Computed values

r²SCAN gives an In atom (bonded to 5 O; 3.62 Å from the defect) at an O vacancy holding two H (charge 0; as two H on metals; the missing O was bonded to 3 In and 1 Zn; nearest metals In at 2.1 Å, In at 2.1 Å, In at 2.1 Å, In at 3.3 Å and In at 3.8 Å) in amorphous phase of In-Ga-Zn-O with 4:1:1 cation stoichiometry (remark: not checked against measurements; a learned potential made the glass; includes a lasting rearrangement of the glass; with the core hole its sign may differ) an In 1s binding energy shift without final-state effects, relative to the In average in the defect-free film of -0.18 eV and an In 1s binding energy shift without final-state effects, relative to the same atom in the absence of the defect of 0.23 eV.
harmonic transition-state theory on rev-vdW-DF2 predicts that the NiSi(010) surface step SiF3(ad) → SiF2(ad) + F(ad) (Ni/Si-terminated, cell edges b < a < c) (remark: this method missed its lab check on barriers) has a log10 kf(200 °C) in s⁻¹ of 8.9, a log10 kf(300 °C) in s⁻¹ of 9.5, a log10 kf(400 °C) in s⁻¹ of 10.0 and a base-10 logarithm of the per-site reverse rate constant in s⁻¹ at 300 °C and unit coverages of 7.0.
HSE06 on r2SCAN+rVV10 geometries gives NaCl-type Al0.67Sc0.33N with magnesium substituting for 6.25% of the cations and charge-balancing vacancies at 2.08% of the nitrogen positions (fully relaxed, single Al29Sc16Mg3N47 SQS) (remark: the same calculation in r2SCAN+rVV10 missed its lab check) a ΔE vs. wurtzite (B4) of 68.4 meV per formula unit.
B3LYP-D4/C-PCM predicts that the second intermediate in the aqueous cleavage of the Si-Si bond of SiH2(SiH3)-SiH3 (a cluster model of silicon) by NH2O⁻ (3 further explicit waters, etchant at 1 mol/L, associative path; at this point: with the bond broken and a new group on the center) has a Si–Si distance to the leaving group of 3.650 angstrom, a new Si–O bond length of 1.700 angstrom and an angle between the newly formed bond and the leaving-group bond of 162 deg.
GGA-PBEsol gives C at the asymmetric 35.4° grain boundary (1 -4 1)/(-11 -4 5) (Σ27) in bcc Mo (lowest arrangement found, 1.58 solute atoms per nm²) (remark: not checked against measurements; the solute changed the boundary's structure) a per-solute average segregation energy vs. the ground-state site in bulk Mo, negative if bound of -2.84 eV.
ωB97M-V//ωB97X-D3(BJ) gives the gas-phase dissociative ionization e⁻ + OsS3 → OsS2 + S⁺ + 2 e⁻ (remark: not checked against measurements) a thermochemical reaction threshold ΔE(0 K) of 15.06 eV.
r2SCAN+rVV10 gives the etch step *AlH2 + *H → AlH3(g) (the Al is an adatom, and takes H from the terrace) on Al(111) with 3.6 H per nm² on its terrace (1.10 nm² cell) a ΔZPE for the step to the separated products of -0.02 eV.
DFT-LDA gives anatase TiO2 with 1 Al for Ti and 1 interstitial Li in 8 formula units (lowest arrangement found, stress-free, space group P222, the ideal anatase cell's axes a ≤ b, single domain at 0 K and fixed strain) (remark: the same calculation in r2SCAN+rVV10 missed its lab check) a differential permittivity along b averaged over fields from −1 to +1 MV/cm of 50.4, a ΔPb from 0 to 1 MV/cm (E ∥ b) of 4.38 μC cm⁻² and an ESD at 1 MV/cm along b of 2.18 J/cm³.
DD-r2SCAN predicts that P replacing O in monoclinic hafnium oxide (O site, CN = 3 (Hf), d_avg = 2.08 Å, M = 1 μB (q = 0), 0 μB (q = -1)) (remark: one charge is never the lowest (negative U); such values missed their lab check) has a PL FWHM (0 K, electron capture, initial charge 0) of 0.52 eV.
r²SCAN gives a regular Si-O bond near the interface of amorphous La2O3 on amorphous SiO2 (2.7 Å into the amorphous SiO2 from interface 1, total charge 0, reaction: Si-O + H2 → Si-H + H-O) (remark: one path at one site in one model; may include a change elsewhere in the stack; only H's modes are counted; not checked against measurements) a ZPE(TS) − ZPE(initial state), H isotope of -0.012 eV, a zero-point energy correction to the forward activation energy, with deuterium of -0.008 eV, a ZPE correction to the reverse activation energy (H) of -0.138 eV, a change in reverse barrier height due to zero-point energy, D case of -0.098 eV, a ZPE correction to the reaction energy (H) of 0.126 eV and a ZPE correction to ΔE_rxn with D in place of H of 0.089 eV.
TASK predicts that Al substituting for In, with H added, near the a-Al2O3/a-In3GaZn2O8 interface (6.6 Å into the a-In3GaZn2O8 from interface 1) (remark: one site in one model; shallow levels aren't counted) has a stable charge state across the a-In3GaZn2O8 band gap of 1 e.
RPBE//rev-vdW-DF2 gives NH3* → NH2* + H* on the Al-terminated θ-CuAl2(001) surface an activation barrier relative to the adsorbed reactant of 0.97 eV and an ETS − E(gas-phase reactant) of 0.38 eV.
r2SCAN + Landauer transport gives C-doped Σ5 (210)[001] symmetric tilt grain boundary in fcc Cu (interstitial, 3.5 solute atoms/nm²) (remark: this method missed its lab check on pure metals' clean boundaries) a ΔγGB (specific resistance change from the clean GB) of 0.264 fΩ m², an area-specific resistance of 0.406 fΩ m², an average probability of electron reflection of 32.0 % and a specific Landauer conductance (per unit area) of 0.7874 ×10¹⁵ S/m².
rev-vdW-DF2 predicts that an ordered monolayer of the thiol C10H5F17S (R-SH → RS* + ½ H2, R = 1H,1H,2H,2H-perfluorodecyl) on clean ruthenium (0001) surface (surface density 3.17 molecules per nm², 2 in each cell) has a tail gauche bond count of 1 per cell, an average number of bonds anchoring the adsorbate to the surface of 3 per molecule and a mean molecule–substrate sulfur–ruthenium bond distance of 2.36 angstrom.
r2SCAN+rVV10 predicts that a 4-atom Au cluster on bare GaAs(110) (lowest heaped or upright form) has a minimum Au-Au interatomic distance in the cluster of 2.58 angstrom, a shortest adsorbate–As(surface) distance of 2.38 angstrom, a Q_Bader of the cluster of -0.63 e, a Hirshfeld-partitioned net spin moment on the supported cluster of 0.0 μB and a cluster–support adhesion energy, E_adh (gas-phase cluster fixed in the adsorbed geometry as reference, positive for binding) of 4.90 eV.
PBEsol on HSE06 geometries predicts that an Au interstitial in quartz (silica) (P3221, no. 154) (charge 0, spin 1/2, about C1 symmetry, nucleus: Si with 4 O at 1.62 to 1.71 Å and 1 Au at 2.42 Å, 2.42 Å from the atom with the most spin) (remark: this charge is never the stable one) has a net spin within the atom's Voronoi cell of 0.071 electrons.
rev-vdW-DF2 gives the reaction C2H6* → 2 CH3* on Al-terminated Al3Ti(110) (remark: this method missed its lab check) an activation barrier relative to the adsorbed reactant of 2.65 eV and an ETS − E(gas-phase reactant) of 2.45 eV.
rev-vdW-DF2//r2SCAN+rVV10 gives monolayer MoS2, after adsorbing 5.7 F per nm² (1.40 nm² cell) (remark: a rebuilt layer, which a real surface needn't reach; its electronic state is in doubt) a vacuum-level shift ΔE_vac from the unmodified surface, with the slab-interior potential as reference of 0.56 eV.
HSE06 on r2SCAN geometries gives an In atom (neighbours O at 2.04, 2.06, 2.13, 2.18 and 2.27 Å; nearest metal Ga at 3.01 Å; 5.11 Å from the defect) at an O vacancy (charge +1; the missing O was bonded to 2 In and 1 Ga; nearest metals In at 2.0 Å, Ga at 3.1 Å, In at 3.1 Å, Ga at 3.2 Å and Ga at 3.2 Å) in amorphous In-Ga oxide (In:Ga = 1:1) (remark: a learned potential made the glass; this form is never the stable one in HSE06) a s-like net spin within the atom's PAW radius of 0.004 electrons, an atomic p spin population (PAW sphere) of 0.002 electrons and a l = 2 spin population in the atom's PAW augmentation sphere of 0.001 electrons.
HSE06 on r2SCAN geometries gives a Zn atom (bonded to 4 O; 3.59 Å from the defect) at an O vacancy (charge +2; the missing O was bonded to 1 Ga and 3 Zn; nearest metals Zn at 1.8 Å, Zn at 2.3 Å, Zn at 2.3 Å, Ga at 2.3 Å and Ga at 3.2 Å) in amorphous phase of In-Ga-Zn-O with 1:1:4 cation stoichiometry (remark: such values missed their lab check; a learned potential made the glass; includes a lasting rearrangement of the glass) a ⁶⁷Zn NQCC (C_Q) of 16.5 MHz.
PBEsol + dilute-defect thermodynamics with r2SCAN vibrations predicts that a Ti interstitial in TiSi2 (titanium disilicide) (Cmcm, no. 63) (lowest-energy non-dumbbell interstitial found, in an open site) (remark: not checked against measurements) has a log10 ceq (per lattice site) at 400 °C, stoichiometric composition of -39.2, a log10 of the equilibrium defect concentration per lattice site at 400 °C with 0.2 at.% excess Si of -44.6 and a log10 of the equilibrium defect concentration per lattice site at 400 °C with 0.2 at.% excess Ti of -30.7.
binary-encounter-Bethe (BEB) theory on Hartree-Fock orbitals with an ωB97M-V threshold gives gaseous SiH(NSi2H6) (name: (disilylamido)hydridosilicon) (remark: not checked against measurements) a ⟨σ_ion v⟩ for Maxwellian electrons at kT_e = 2 eV of 5.2e-16 m³/s, a ⟨σ_ion v⟩ for Maxwellian electrons at kT_e = 3 eV of 3.7e-15 m³/s, a ⟨σ_ion v⟩ for Maxwellian electrons at kT_e = 5 eV of 2.2e-14 m³/s and a ⟨σ_ion v⟩ for Maxwellian electrons at kT_e = 10 eV of 1.1e-13 m³/s.
ωB97X-D3(BJ) predicts that the gas-phase addition pathway from WO2Cl2 + BH3 to WH(O)(BH2O)Cl2 has a reaction entropy ΔSr (298 K, 1 bar) of -129.2 J/(mol K) and a ZPE correction to ΔH_rxn of 11.2 kJ/mol.
HSE predicts that a vacancy of O next to a vacancy of O in hexagonal La2O3 (P-3m1) (charge +1, spin 1/2, on the O site with 6 La at a mean 2.73 Å and the O site with 4 La at a mean 2.39 Å, about Cs symmetry, nucleus: La with 6 O at 2.32 to 2.76 Å, 6.82 Å from the atom with the most spin, mean of 2 alike) (remark: hardly checked against measurements for such a metal; the orbital term is left out, and may be large; the isotropic part lacks core polarization) has a lanthanum-139 principal hyperfine constant closest to zero of 94.1 MHz, an intermediate-magnitude principal value of the ¹³⁹La hyperfine tensor of 95.1 MHz and a lanthanum-139 principal hyperfine constant Azz (largest in magnitude) of 142 MHz.